crystal	space group	system	functional	result
Mg2VIr3	P4/mmm	-	r2SCAN	volume 14.3 Å³ per atom
V6GeAs	Pm-3	-	r²SCAN+rVV10	magnetic moment 0.00 μB per atom
copper metagermanate	R-3	-	Boltzmann equation in r²SCAN+U	relative contribution of phonon coherences to the lattice thermal conductivity at room temperature (BTE, r2SCAN+U) 13.49 %; average frequency-normalised phonon broadening at room temperature at the r2SCAN+U level 1.7 %
Sr4HfO6	R-3c	-	Boltzmann equation in the hybrid HSE06	fractional contribution of the wave-like channel to κph at room temperature (BTE, HSE06 force constants) 17.83 %; HSE06 Boltzmann-transport lattice thermal conductivity anisotropy (highest/lowest direction) at room temperature 1.52; smallest principal value of the lattice thermal conductivity tensor at room temperature (HSE06) 2.20 W m⁻¹ K⁻¹; average fractional linewidth Γ/ω at room temperature from the HSE06 phonon BTE 3.16 %; mean phonon thermal conductivity at room temperature from Boltzmann transport with the HSE06 hybrid functional 2.61 W m⁻¹ K⁻¹
CaLa2CeN4	C2/m	temperature: 300	derived from AMSET without the carriers' screening of phonons (r²SCAN's bands fitted to HSE06's, with spin-orbit coupling), and from the phonons' Boltzmann equation (r²SCAN)	n-type zT_max at 600 K with κ_lat extrapolated from 300 K 0.47
Lu4Al2O9	P21/c	-	r2SCAN	volumetric mass density 7.70 g/cm³; energy relative to competing phases 41 meV per atom; cohesion energy 7.00 eV atom⁻¹
Ta2CAs2	R-3m	-	rev-vdW-DF2	E_form -0.37 eV atom⁻¹
TiW7	Im-3m	-	the bands' velocities (r²SCAN, with PBEsol's spin-orbit correction)	ħω_p (r²SCAN) 5.26 eV